Calculated properties

| Formula | Space group | Case | Theory | Remark | Result |
|---|---|---|---|---|---|
| Zr-doped rocksalt ZnO with Zr on 2.08% of cation sites and charge-compensating cation vacancies on 2.08% | - | unstressed, disorder represented by a single Zn46ZrO48 quasirandom cell | PBEsol | not checked against measurements | lattice constant a 4.271 Å |
| wurtzite AlN | P63mc | Si on Al's site next to Y on Al's site, charge +1, atom: Y with 5 N at 2.15 to 2.88 Å, part of the defect | r2SCAN | - | Bader charge of Y (ground state) 1.96 e |
| Rh(C2H4)2(C5H7O2) on Al-precovered Rh(111) (11.4 Al per nm²) | - | 1.57 nm² cell, acac: acetylacetonate | rev-vdW-DF2 | the surface itself rearranges; it may split as it lands; the layer has a lower arrangement that the search missed; the search may have missed a lower arrangement of the layer | net Bader charge on the adsorbate -4.73 e; work function change on adsorption -0.72 eV; highest harmonic wavenumber of the adsorbate 3074 cm-1 |
| freestanding HfO2 membrane with (112) faces and 8 cation layers, derived from the tetragonal P42/nmc polymorph | - | 1 adsorbed H2O per face per 36 Å² surface unit cell, indices based on a 3.6 × 3.6 × 5.2 Å unit cell | one-shot HSE06 on r2SCAN+rVV10 orbitals and geometries | not checked against measurements; it may have no barrier to the lower form; sensitive to the arrangement of H; only metastable; the k-mesh can miss a band edge | electron affinity (from the bulk band edge, mean of both faces) 2.20 eV |
| layer of SiO2 on top of Si3N4 | - | N atom (bonded to 2 Si at 1.68 to 1.72 Å and 1 Al at 1.86 Å; bonded to the added Al; 2.9 Å into the amorphous Si3N4 from the interface) at a Si dangling bond (backed by three N) with Al in place of the Si (charge -1; spin moment 1 μB; 2.1 Å into the amorphous Si3N4 from the interface) in a stack | HSE06 ΔSCF | atoms' shifts narrowly missed their lab check; one small model of the interface; the mean of any spin-split line | core-level N 1s binding-energy shift (relative to the mean line inside the amorphous Si3N4 without the defect) -1.74 eV |
| single Ti atom adsorbed at the B step edge (triangular microfacet) of Ag(111) | - | - | transition-state theory on r2SCAN+rVV10 | this method missed its lab check on barriers; the adatom is metastable, as it's lower once it enters or rearranges the surface; only a scale, as the barrier is under 3 kT | rate per path of hopping on the terrace (25 °C) 1.4e+12 s⁻¹; rate per path of hopping on the terrace (100 °C) 1.4e+12 s⁻¹; rate per path of hopping on the terrace (250 °C) 1.5e+12 s⁻¹; rate per path of hopping on the terrace (400 °C) 1.5e+12 s⁻¹ |
| amorphous mixed oxide of indium, gallium and zinc in the atomic proportions 3:1:2 | - | O atom (bonded to 3 In and 1 Ga; 2.76 Å from the defect) at an O vacancy (charge +2; the missing O was bonded to 1 In, 1 Ga and 1 Zn; nearest metals Zn at 1.8 Å, Ga at 2.0 Å, In at 2.6 Å, In at 3.3 Å and In at 3.4 Å) | LAK on r2SCAN geometries | such values missed their lab check; a learned potential made the glass; the structure isn't a minimum in HSE06 | quadrupole coupling C_Q of ¹⁷O 3.15 MHz |
| am-Ga2O3 | - | Ga atom (bonded to 4 O; 3.46 Å from the defect) at an O vacancy holding two H (charge +2; as one H on metal and a hydroxyl; the missing O was bonded to 3 Ga; nearest metals Ga at 1.9 Å, Ga at 2.3 Å, Ga at 2.5 Å, Ga at 2.7 Å and Ga at 2.9 Å) | HSE06 on r2SCAN geometries | such values missed their lab check; a learned potential made the glass | quadrupole coupling C_Q of ⁷¹Ga 21.6 MHz |